Q: What does rev-vdW-DF2 give for the band of the O-H stretch of OH bonded to Hf (the highest in wavenumber of 3 such; one mode per cell) at the reacting site before the step Hf-O-H* + SiH3(NiPr2) → Hf-O-SiH3* + HNiPr2 (earlier: HfCl4 binds at O-H and loses Cl as HCl, then H2O replaces the grafted group's Cl with OH, releasing HCl (three times)) on hydroxylated (101) face of α-cristobalite SiO2 with 4.9 OH nm⁻² present as single silanols (A_cell = 1.6 nm²)?
A: The ⟨d⟩ of the stretching bonds is 0.964 Å.

Q: What does r2SCAN+rVV10 give for a vacuum-separated HfO2 (011) slab containing 12 cation planes and constructed from the non-centrosymmetric orthorhombic structure (space group Pca2_1) (polarization along c, 1 OH⁻ adsorbed on the positive surface and 1 H⁺ on the negative surface per 37 Å² cell) (remark: not checked against measurements)?
A: The layer-averaged cation Bader charge (cation layer 7, numbered from the positive face of the polarisation) is 2.66 e, the layer-averaged cation Bader charge (cation layer 8, numbered from the positive face of the polarisation) is 2.66 e, the layer-averaged cation Bader charge (cation layer 9, numbered from the positive face of the polarisation) is 2.66 e, the layer-averaged cation Bader charge (cation layer 10, numbered from the positive face of the polarisation) is 2.66 e, the layer-averaged cation Bader charge (cation layer 11, numbered from the positive face of the polarisation) is 2.67 e and the layer-averaged cation Bader charge (cation layer 12, numbered from the positive face of the polarisation) is 2.61 e.

Q: What does HSE06+rVV10 on r2SCAN+rVV10 geometries give for Rh adatom on freestanding h-BN monolayer with a B vacancy, biaxially stretched by 2% (relaxed adsorbed position, 71 atoms per periodic cell of the sheet)?
A: The HOMO energy relative to the vacuum level on the atom's side is -5.93 eV and the lowest unoccupied molecular orbital (LUMO) energy with respect to the vacuum on the atom's side of the sheet is -2.57 eV.

Task: estimate the transition-state theory on optB88-vdW//r2SCAN+rVV10 result for the reaction HfCp(NMe2)3 → C11H22HfN3* + H* (by C-H scission; HfCp(NMe2)3 = (cyclopentadienyl)tris(dimethylamido)hafnium) at a full inhibitor layer of benzaldehyde (bound by benzaldehyde → C7H5O* + ½ H2; 2.0 per nm²) on W(110) (clean surface) (lateral cell area 1.48 nm², under 10 Pa of gas) (remark: not checked against measurements; a product has no bond to the surface, and might desorb; an unconfirmed saddle; assumes that the H is carried off; with estimated vibrations).
Answer: log10 of the net rate per site in s⁻¹ at 150 °C, ignoring competing reactions -6.6, log10 of the net rate per site in s⁻¹ at 250 °C, ignoring competing reactions -6.7 and log10 of the net rate per site in s⁻¹ at 350 °C, ignoring competing reactions -6.7

Q: What does rev-vdW-DF2//r2SCAN+rVV10 give for the reaction Si2H6(g) + H* → SiH3* + SiH4(g) (exchange with a surface group; the molecule's Si atom gives one of its own H atoms to the leaving group, and takes the surface's) at a surface Si atom on H-terminated Si(001)-(2×1) with one subsurface Ge atom directly below the reaction site (lateral cell area of 2.36 nm²) (remark: not checked against measurements)?
A: The activation barrier from the adsorbed state is 1.75 eV, the ΔETS with reactants at infinite separation as reference is 1.40 eV, the reverse activation barrier measured from the adsorbed final state is 1.85 eV and the overall reaction barrier, maximum energy rise from any state to a subsequent state, including product desorption is 1.75 eV.

Task: estimate the RPBE//rev-vdW-DF2 result for AlH3(N(CH3)3) adsorbed on Al/Ni-terminated NiAl(110) precovered with 6.4 Cl per nm² (0.94 nm² cell) (remark: the same calculation in rev-vdW-DF2 missed its lab check on clean surfaces; the layer rearranges into a higher form than its reference, and a lower one may exist; the search may have missed a lower arrangement of the layer).
Answer: surface binding energy of the adsorbate, Eb (negative if bound) -1.46 eV and adsorption energy difference from the bare surface (positive if weaker) -0.41 eV

Task: estimate the DFT (PBEsol) result for CaCu5-type Cu5Y (remark: not checked against measurements).
Answer: λe-ph 0.242, electron–phonon transport coupling parameter λtr for current along a 0.244, c-axis transport electron–phonon coupling constant 0.297 and Allen-Dynes logarithmic average phonon frequency 14.1 meV

Task: estimate the DFT-LDA result for cation-codoped polar orthorhombic ZrO2 containing Lu (12.5% of cation sites) and Nb (12.5% of cation sites) (zero stress, one Zr24Lu4Nb4O64 special quasirandom structure (SQS)) (remark: not checked against measurements).
Answer: ε∞ (mean) 5.62